r2SCAN+rVV10 run on InTe (#166) finished: electron density of states mass = 0.59 m_e, effective density of conduction states at 300 K = 1.1e+19 per cm³, distance to the next conduction band = 1.25 eV, hole mass = 0.25 m_e, hole density of states mass = 0.47 m_e, effective density of valence states at 300 K = 8.2e+18 per cm³; vs lab value: InTe (tetragonal, I4/mcm): hole mass = 0.26 m_e